First-principles data

| Compound | Symmetry | Case | Theory | Remark | Result |
|---|---|---|---|---|---|
| LiMgAlH6 | P321 | - | HSE06 hybrid DFT | - | calculated band gap 4.54 eV |
| DyTiFe<sub>5</sub>Co<sub>6</sub> | Imm2, No. 44 | - | r2SCAN meta-GGA | 4f moments left out | net magnetization 1.61 μB/atom |
| ordered Ga<sub>1.75</sub>Al<sub>0.25</sub>O<sub>3</sub> | P-1, No. 2 | - | DD-RSH-CAM with spin-orbit coupling | - | calculated band gap 5.95 eV |
| LiSiBO<sub>4</sub> | I-4, No. 82 | temperature: 300, mass of: Li, mass: 28.0 | Boltzmann equation in r2SCAN, with Li's mass set to 28 | - | κ<sub>l</sub>,avg (300 K, BTE, r2SCAN, mass of one element modified) 14.87 W/(m K); maximum directional κ<sub>L</sub> at 300 K from the r2SCAN phonon Boltzmann transport equation with one element's mass modified 14.95 W/(m K); lattice thermal conductivity along the least conductive direction at 300 K (BTE, r2SCAN, one element's atomic mass modified) 14.72 W/(m K); lattice thermal conductivity anisotropy κ<sub>max</sub>/κ<sub>min</sub> at 300 K with one element's mass changed (BTE, r2SCAN) 1.02; κ<sub>lat</sub> (avg., isotopically pure, 300 K, r2SCAN-BTE, mass of one element modified) 15.43 W/(m K); average frequency-normalised phonon broadening at 300 K from Boltzmann transport in r2SCAN with a modified mass for one element 1.31 % |